With PBEsol, we obtain for B₄N₃P (Cm, No. 8) a vL (polycrystal) of 13.89 km s⁻¹, a speed of sound (shear waves, polycrystal) of 8.925 km s⁻¹ and a Debye temperature from elastic constants of 1509 K.
With HSE06, we obtain for AgHgInS₃ (Cm, No. 8) a calculated minimum direct band gap of 0.845 eV.